formula; case; theory; remark; result
strontium interstitial in amorphous SiO₂; for q = +2, averaged over cells with only the lowest-energy site of each counted; r2SCAN; a learned potential made the glass; "net atomic charge of Sr from Bader analysis 1.75 e; M_tot 0 μB"
hydroxylated tetragonal SrTiO3(001), SrO-ended, with 3.3 OH that bridge two Sr and 3.3 lattice OH per nm²; "surface Sr atom (bonded to 8 O; 1.6 Å below the surface's top heavy atom; one of 8 alike)"; r2SCAN on r2SCAN+rVV10 geometries; "the real surface's full reconstruction is left out; the surface is metastable, as it has a lower form"; "Bader charge on Sr in the ground state 1.63 e; Bader atomic charge q(Sr) in the core-hole final state, hole charge counted 2.25 e"
single Sr adatom on a free-standing pristine hexagonal SiO₂ bilayer; where the atom settles on the sheet; r2SCAN+rVV10; -; "net atomic charge of Sr from Bader analysis 0.91 e; local magnetic moment on the Sr atom from Hirshfeld partitioning 0.34 μB; M_tot 0 μB; shortest Sr–O distance d_min 2.73 Å; shortest Sr–Si distance d_min 3.42 Å"